DFT results

| formula | symmetry | theory | electronic permittivity by r2SCAN |
|---|---|---|---|
| KCuTe | #194 | DFT-r2SCAN | 6.53 |
| glaserite-type Rb₃Lu(PO₄)₂ | - | DFT-r2SCAN | 2.67 |